Q: What does r2SCAN+rVV10 give for the initially bare monoclinic HfO$_{2}$ (-111) surface after exchanging 6.9 O nm⁻² for 2 F apiece (lateral cell area of 1.31 nm²)?
A: The mean QTAIM (Bader) atomic charge of added F bonded to 2 Hf is -0.74 e and the mean F-Hf bond distance for added F coordinated to 2 Hf is 2.127 Å.